Calculations on H added to a regular As-As bond near the interface of Al₂O₃ on the As-terminated (001) face of In₀.₅Ga₀.₅As (1.2 Å into the In0.5Ga0.5As from interface 2, the lower As-terminated (001) face of In0.5Ga0.5As against Al2O3) with HISS (remark: one site in one model; one charge is only metastable; the passivant doesn't stay bonded at the defect; includes a wider rearrangement of the stack; the same calculation in HSE06 missed its lab check) yield a trap energy ET − EV for the +2/+1 transition, with respect to the In₀.₅Ga₀.₅As valence band of -1.47 eV and a trap energy ET − EV for the +1/0 transition, with respect to the In₀.₅Ga₀.₅As valence band of 1.04 eV. With HISS, we obtain for a near-interface H interstitial at coherently strained In₀.₅Ga₀.₅As on InP(001) (8.9 Å into the In0.5Ga0.5As from interface 1, bonded to 1 As at charge +1, bonded to 1 Ga at charge -1) (remark: one site in one model; a metastable level in HSE06; the same calculation in HSE06 missed its lab check) a trap energy ET − EV for the 0/-1 transition, with respect to the In₀.₅Ga₀.₅As valence band of 0.64 eV.